Calculated properties

We ran PBEsol on Ga_Sn in ordered Sn0.25Si0.75 (Fmm2) (Ga doping level: 12.5%) and found that its length of lattice vector a is 3.996 Å, its lattice constant b is 9.598 Å, its lattice constant c is 10.09 Å and its ΔV_atom/V_atom is -1.449 %.